First-principles data

crystal & system & functional & remark & result \\
\hline
bare W(110) surface & reaction SiH2(NEt2)2 → SiH2(NEt2)* + NEt2* (SiH2(NEt2)2 = bis(diethylamino)silane) at a full inhibitor layer of butanethiol (bound by BuSH → C4H9S* + ½ H2; 6.1 per nm²), 1.48 nm² slab cell, gas phase at 10 Pa & transition-state theory on rev-vdW-DF2//r²SCAN+rVV10 & not checked against measurements; from a constrained structure, not a true saddle; the final products' energy is unknown; the inhibitors move aside, over an unknown barrier; with estimated vibrations & log10 of net reaction events per site per second at 150 °C, disregarding competing reactions -106.3; log10 of net reaction events per site per second at 250 °C, disregarding competing reactions -86.5; log10 of net reaction events per site per second at 350 °C, disregarding competing reactions -73.0 \\
amorphous SiO2 surface with an OH density of 4.1 nm⁻² & reaction O-[C6H15Si]* + Ru(EtCp)2 → O-Ru(EtCp)* + [C6H15Si]EtCp (Ru(EtCp)2 = bis(ethylcyclopentadienyl)ruthenium) at a full inhibitor layer of (tert-butyl)(dimethylamino)dimethylsilane (bound by SiMe2(tBu)(NMe2) + H* → SiC6H15* + C2H7N; 2.1 per nm²), 1.45 nm² slab cell, gas phase at 10 Pa & transition-state theory on rev-vdW-DF2//r²SCAN+rVV10 & not checked against measurements; from a constrained structure, not a true saddle; one patch of a glass that a learned potential made; the final products' energy is unknown; the slab has a lower form; with estimated vibrations & log10 of net reaction events per site per second at 150 °C, disregarding competing reactions -68.7; log10 of net reaction events per site per second at 250 °C, disregarding competing reactions -56.2; log10 of net reaction events per site per second at 350 °C, disregarding competing reactions -47.7 \\
native oxide of Co metal (wurtzite CoO(0001) model, 5.7 bridging OH groups per nm²) & reaction Ru(tmm)(CO)3 → Ru(tmm)(CO)2* + CO (Ru(tmm)(CO)3 = tricarbonyl(trimethylenemethane)ruthenium) at a full inhibitor layer of aniline (bound by aniline + OH* → C6H6N* + H2O; 3.6 per nm²), 1.40 nm² slab cell, gas phase at 10 Pa & transition-state theory on HSE06-D3(BJ)//r²SCAN+rVV10 & not checked against measurements; from a constrained structure, not a true saddle; with estimated vibrations & base-10 logarithm of the unimolecular rate constant from the adsorbed state in s⁻¹ at 250 °C -11.8 \\
amorphous Al2O3 surface with an OH density of 7.2 nm⁻² & reaction O-[C3H9Si]* + AlMe2(OiPr) → O-AlMe(OiPr)* + [C3H9Si]Me (AlMe2(OiPr) = isopropoxodimethylaluminium) at a full inhibitor layer of (dimethylamino)trimethylsilane (bound by SiMe3(NMe2) + H* → SiC3H9* + C2H7N; 2.7 per nm²), 1.11 nm² slab cell, gas phase at 10 Pa & transition-state theory on optB88-vdW//r²SCAN+rVV10 & not checked against measurements; one patch of a glass that a learned potential made; the slab has a lower form; with estimated vibrations & log10 of net reaction events per site per second at 150 °C, disregarding competing reactions -6.9; log10 of net reaction events per site per second at 250 °C, disregarding competing reactions -6.5; log10 of net reaction events per site per second at 350 °C, disregarding competing reactions -6.2 \\